Simulation summary

At the r2SCAN+rVV10 level, monoclinic ZrO₂ (P21/c) alloyed with Y and V at 6.25% and 6.25% of the metal sites, respectively (cell and ions relaxed to zero stress, single Zr₂₈Y₂V₂O₆₄ SQS cell) shows an effective coordination number of O of 3.2 and a mean bond length of O of 2.106 Å.

According to r2SCAN, a N-on-O substitution (NO) in ordered Hf₀.₅Zr₀.₅O₂ (No. 7) (initial O site with Hf×2, Zr×2 at ⟨d⟩ = 2.19 Å, final O site after gaining an electron with Hf×2, Zr×2 at ⟨d⟩ = 2.19 Å, spin moment 0 μB at q = +5, 1 μB at q = +4, metastable configuration for q = +4) (remark: it has rearranged away from the named sites; one charge is never the lowest (negative U); an unsure charge correction; one vibration describes it poorly; a lower structure may be missing; from an extrapolated curve; such values missed their lab check) has a Huang Rhys factor (charge +5, from the geometry of charge +4) of 19 and a Huang Rhys factor (charge +4, from the geometry of charge +5) of 120.

According to HSE06, an O vacancy plus Cl close to the interface between amorphous SiO₂ and β-phase Ga₂O₃(2̄01) (β-Ga₂O₃, d = 1.0 Å from interface 1) (remark: one site in one model; one charge is only metastable; this method missed its lab check) has a transition level above valence band of β-Ga2O3 (0/-1) of 4.49 eV.

According to ωB97X-D3(BJ), the transition state of the gas-phase abstraction Sn(CH3)4 + O → Sn(CH2)(CH3)3 + OH (triplet path) has a C-H distance (breaking bond) of 1.29 Å, a C-H Mayer bond order (breaking bond) of 0.56, a O-H distance (forming bond) of 1.24 Å and a O-H Mayer bond order (forming bond) of 0.48.

At the PBE0-D3(BJ)//ωB97X-D3(BJ) level, the gas-phase protolysis RuOClF3 + HCl → RuOCl2F2 + HF (remark: the same calculation in ωB97M-V missed its lab check on transition metals' reaction enthalpies) shows a reaction enthalpy at 298 K of -44.7 kJ/mol.

At the PBE0-D3(BJ)//ωB97X-D3(BJ) level, the gas-phase dissociative ionization e⁻ + Ti(NHtBu)(OMe)3 → Ti(NHtBu)(OMe)2⁺ + OCH3 + 2 e⁻ (remark: not checked against measurements) shows a thermochemical threshold energy at 0 K of 10.11 eV.

At the HSE06 on r2SCAN+rVV10 geometries level, polar orthorhombic (Pca21) ZrO2 with Ce on 12.5% of the cation sites ((001) film at +2% biaxial strain, one quasi-random Zr28Ce4O64 cell, uniform polarization reversal with the polar and spacer layers swapping roles) shows a computed band gap (at the transition state) of 3.88 eV.

At the r2SCAN level, vacancy-mediated migration of Al in nickel disilicide (No. 225) (Si-substitutional, in a pair with V_Si, rich limits at Δμ_i = 0 or zero vacancy formation energy, whichever is reached first, without other compounds) (remark: this method missed its lab check; an upper bound; diffusion in real samples may be far faster) shows an activation energy of diffusion with equilibrium vacancies (Ni-rich) of 1.48 eV and an activation energy of diffusion with equilibrium vacancies (Si-rich) of 1.65 eV.

At the ωB97M-V/SMD//B3LYP-D4 level, the aqueous oxidation of the Ge-H bond of Ge(GeH3)3-H (a cluster model of germanium) by H2O2 with HCl (3 further explicit waters, etchant at 1 mol/L, its parts already together, one-step oxidation) (remark: this method missed its lab check; ωB97M-V's barriers for Ge and SiGe are far above those from measured etch rates) shows a gas-phase electronic part of the Gibbs energy barrier at 25 °C of 70.2 kJ/mol, a continuum solvation part of the Gibbs energy barrier at 25 °C of 4.0 kJ/mol, a zero-point part of the Gibbs energy barrier at 25 °C of -3.9 kJ/mol, a thermal enthalpy part of the Gibbs energy barrier at 25 °C of 2.5 kJ/mol and an entropic (-TΔS) part of the Gibbs energy barrier at 25 °C of 50.4 kJ/mol.

At the r2SCAN molecular dynamics level, the recoil ejection of H from the surface of Si0.5Ge0.5(100)-(2×1), with one H on each dimer atom, then modified (added HCl: 1.6 per nm²) (kick along the outward normal to the H atom, which has 1 H-Ge bond to the surface and lies 0.49 Å below the highest atom, 1.22 nm² cell at 0 K, one trajectory after a recoil of 3.315 eV) shows a greatest force pulling the H back of 2.70 eV/Å, a rise of the H at the greatest force of 0.53 Å, an angle of its flight from the normal (as the H comes clear) of 24 degrees, a kinetic energy of its lateral motion (as the H comes clear) of 0.04 eV, a kinetic energy of the slab (as the H comes clear) of 0.02 eV and a largest displacement in the slab (as the H comes clear) of 0.03 Å.

At the rev-vdW-DF2 level, the band of the bend of OH bonded to two Hf (mixed with the antisymmetric Hf-O stretch of OH bonded to two Hf; the 5th highest in wavenumber of 6 such; 3 modes per cell) at the reacting site before the step O-H* + O-HfCl3* → (O)2HfCl2* + HCl (earlier: HfCl4 binds at O-H and loses Cl as HCl) on a-HfO₂ surface at a coverage of 6.7 OH/nm² (cell area 1.2 nm²) (remark: such values missed their lab check in r2SCAN+rVV10; one small patch, and a learned potential made the glass) shows a harmonic wavenumber (intensity-weighted mean) of 606 cm-1.

At the DD-PBE0 on HSE06 geometries level, the Ti-Si pair (TiZr–SiZr) in m-zirconium(IV) oxide (charge -1, spin 1/2, about C1 symmetry, nucleus: Zr with 7 O at 2.06 to 2.29 Å, 3.34 Å from the atom with the most spin) (remark: hardly checked against measurements for such a metal; the isotropic part is numerically unsure by about 3 MHz; the isotropic part lacks core polarization) shows an isotropic ⁹¹Zr hyperfine coupling a of -5.82 MHz.

At the r2SCAN+rVV10 level, the reaction Hf-O + NH3 → Hf-NH2 + H-O of one molecule with one Hf-O bond in vitreous HfAl₂O₅ (at one 3.89 Å bond picked for a low transition state, with the attacked Hf bonded to 6 O, and the leaving O to 1 Al and 2 Hf at angles of 64°, 67° and 134° to the bond, at the transition state) (remark: a learned potential made the glass; other bonds change too; the attacked bond doesn't fully break; a higher saddle may lie on the way) shows a Bader charge of the attacked Hf of 2.62 e, a Bader charge of the leaving O of -1.45 e, a Bader charge of the molecule's N of -1.40 e and a Bader charge of the transferred H of 0.55 e.

At the optB86b-vdW on r2SCAN geometries level, Sn on Hf's site in HfN (Fm-3m) (remark: not checked against measurements) shows a solution energy (against bulk Sn and bulk Hf) of 6.45 eV.

According to r2SCAN ΔSCF, a Ti atom (bonded to 6 N at 1.78 to 2.40 Å; bonded to the added N; in the electrode's outer plane) at N on O's site (2.0 Å into the amorphous ZrO2 from the electrode's outer plane) in a stack of amorphous ZrO₂ sandwiched between TiN(001) electrodes with 5.2 additional O atoms/nm² (remark: atoms' shifts narrowly missed their lab check; one small model of the interface) has a core-level Ti 2p binding-energy shift (relative to the same atom without the defect) of -0.45 eV.

According to ωB97X-D3(BJ), the homogeneous gas reaction HfF₄ + SiHCl → Hf(SiHClF)F₃ (bond insertion) has a Hf-F distance (reacting bond in the first reactant) of 1.90 Å, a Hf-F Mayer bond order (reacting bond in the first reactant) of 0.98 and a Hirshfeld charge on the Hf in the first reactant of 1.07 e.

According to r2SCAN, bismuth interstitial in amorphous TaB₂ (relaxed from the largest voids, site-averaged) (remark: a learned potential made the glass) has a Bader charge of Bi (at the easiest hop's saddle) of -0.01 e, a Bader volume of Bi (at the easiest hop's saddle) of 20.2 Å³, a magnetic moment of Bi (at the easiest hop's saddle) of 0 μB and a distance from Bi to its nearest atom (at the easiest hop's saddle) of 2.22 Å.

According to r2SCAN+rVV10//rev-vdW-DF2, CH adsorbed on Ir(211) precovered with 5.5 O per nm² (1.09 nm² cell) (remark: the same calculation in rev-vdW-DF2 missed its lab check on clean surfaces) has a formation energy (against CH4(g) and H2(g)) of 0.68 eV and a change in adsorption energy from the clean surface (positive if weaker) of 0.23 eV.

At the r2SCAN level, a Ga atom (bonded to 4 O; 3.98 Å from the defect) at an O vacancy (charge 0; the missing O was bonded to 1 In and 2 Ga; nearest metals Ga at 1.8 Å, In at 1.8 Å, Ga at 2.6 Å, Ga at 3.3 Å and Ga at 3.3 Å) in amorphous In-Ga-Zn-O (In:Ga:Zn = 1:4:1) (remark: not checked against measurements; a learned potential made the glass; with the core hole its sign may differ) shows an initial-state Ga 1s binding-energy shift (relative to its element's mean in the defect-free film) of -0.06 eV and an initial-state Ga 1s binding-energy shift (relative to the same atom without the defect) of -0.01 eV.

At the r2SCAN level, the H-La pair (Hᵢ–La_{Hf}) in zircon-type hafnium(IV) silicate (charge 0, C1 symmetry, local vibrational mode: the 4th highest of 4, a bend or wag of H across its bond to O, in a phonon gap) shows a share of the mode's kinetic energy (on the defect's H) of 0.53, a share of the mode's kinetic energy (on an O 0.99 Å from the defect's H) of 0.22, a share of the mode's kinetic energy (on a nearby Si) of 0.12 and an angle of the motion from the c axis (for the defect's H) of 24 degrees.

At the r2SCAN+rVV10 level, the band of the Si-O stretch of OH bonded to Si and Zr (one mode per cell) at the reacting site after the step Zr-O-H* + Hf(NMe2)4 → Zr-O-Hf(NMe2)3* + HNMe2 (earlier: ZrCl4 binds at O-H and loses Cl as HCl, then H2O replaces the grafted group's Cl with OH, releasing HCl (three times)) on α-cristobalite SiO2(101) with 4.9 single silanols per nm² (1.6 nm² cell) (remark: such values missed their lab check in r2SCAN+rVV10; the product may have lower forms) shows a harmonic wavenumber of 864 cm-1 and a harmonic wavenumber with D in place of H of 870 cm-1.

At the DD-r2SCAN level, the S-Mg pair (SN–MgAl) in wurtzite aluminium nitride (lowest-energy configuration for each charge state) (remark: not checked against measurements) shows a transition level above valence band (+1/0) of 0.79 eV, a pressure coefficient of the transition level's height above the valence band (+1/0) of -2 meV/GPa and a pressure coefficient of the transition level's depth below the conduction band (+1/0) of 46 meV/GPa.

According to rev-vdW-DF2 with spin-orbit coupling, a WS₂ stack of 6 layers with layer stacking AbA BcB CaC AbA BcB AbA, sites lettered from the bottom (site order: bottom to top, uppercase = anion) (remark: not checked against measurements) has a share of the valence band maximum on layer 6 from the bottom of 10 %, a conduction band minimum relative to the vacuum above (at 0.53 of the way from Γ to K) of -4.484 eV, a share of the conduction band minimum on layer 1 from the bottom of 32 %, a share of the conduction band minimum on layer 2 from the bottom of 39 %, a share of the conduction band minimum on layer 3 from the bottom of 21 % and a share of the conduction band minimum on layer 4 from the bottom of 7 %.

According to DD-PBE0 on HSE06 geometries, Mo on Ga's site in β-Ga2O3 (C2/m) (charge 0, spin 3/2, on the Ga site with 6 O at a mean 2.00 Å, about Cs symmetry, nucleus: Mo with 6 O at 2.06 to 2.13 Å, part of the defect and with the most spin) (remark: not checked against measurements) has a quadrupole coupling eQVzz/h of ⁹⁵Mo of -2.55 MHz.

At the r2SCAN on HSE06 geometries level, the vacancy-Si pair (VAs–SiAs) in zincblende gallium monoarsenide (No. 216) (charge -1, spin 1/2, about C1 symmetry, nucleus: Ga with 4 As at 2.45 to 2.46 Å, 4.13 Å from the atom with the most spin) (remark: this charge is never the stable one) shows a net spin on the atom (in its Voronoi cell) of 0.028 electrons.

According to r2SCAN, the F dopant at a symmetric tilt grain boundary in bcc Mo (Σ17, boundary plane (530), rotation axis [001]) (solute in interstitial positions, 1.15 per nm² of boundary area) has a shortest F-Mo distance of 2.10 Å, a Bader charge of the F solute of -0.82 e and an expansion normal to the boundary, relative to the clean one of 0.08 Å.

At the ωB97M(2) with measured sublimation enthalpies and rev-vdW-DF2's formation energy of the solid level, the reaction Ti(N(CH3)2)4(g) + 7 AlH3(N(CH3)3)(g) → Al3Ti(s) + 4 AlH2(N(CH3)2)(g) + 7 N(CH3)3(g) + 13/2 H2(g) (remark: the same calculation in ωB97M-V missed its lab check) shows a reaction enthalpy at 298 K of 2.42 eV.

According to rev-vdW-DF2, an ordered monolayer of the sulfonic acid C12H26O3S (R-SO3H → RSO3* + ½ H2, R = dodecyl) on bare (111)-oriented silver surface (3.47 molecules per square nanometre, with 1 in the computational cell) (remark: this kind of calculation missed its lab check; such tilts were far too large) has a tilt of the tails from the surface normal of 51 degrees.

At the LDA on r2SCAN+rVV10 geometries level, a Pca2_1 Hf₀.₅Zr₀.₅O₂(111) ferroelectric capacitor with Pt(111) electrodes under short-circuit boundary conditions (6 cation planes thick, ordered alloy, fcc Pt strained to fit the film, abrupt single-domain model, polarization counted from cubic fluorite, with Y in place of all the outermost cations and 1/2 O removed for each outermost cation at its top interface) (remark: not checked against measurements; an electrode reconstructed; such voltages were far off in lab checks, mostly with the wrong sign) shows a built-in voltage (top electron barrier minus bottom, at zero displacement field) of 0.69 V.

According to r2SCAN, Ar in an interstitial position (Arᵢ) in rhombohedral yttrium oxide fluoride (remark: may be far off, from a poor partition) has a Bader charge of the Ar atom (defect charge 0) of -0.02 e and a Bader charge of the Ar atom (defect charge -2) of -0.04 e.

At the PBEsol level, substitutional Si on the Ti site at the Σ5 (310)/[001] STGB of rock-salt TiN (0.57 nm² per solute atom) (remark: not checked against measurements) shows a segregation energy from a substitutional site in bulk TiN (negative if bound) (most stable site) of -0.26 eV.

At the r2SCAN+rVV10 level, ZrO₂:(Al,Cl) in the polar Pca2₁ phase, 6.25% cation-site Al and 3.12% anion-site Cl (cell and ions relaxed to zero stress, single Zr₃₀Al₂O₆₂Cl₂ SQS cell) shows a density of 5.815 g/cm³ and an effective polar phonon frequency of 291 cm-1.